crystal; system; method; remark; thermodynamic transition level ε(-1/-2) relative to the 4H-SiC valence band maximum [eV]
a regular C-C bond near the interface of SiO2 on the polar faces of 4H-SiC (model 4); 1.1 Å into the 4H-SiC from interface 1, the Si face, (0001), of 4H-SiC against SiO2; TASK; "one site in one model; one charge is only metastable; the same calculation in HSE06 missed its lab check"; 3.32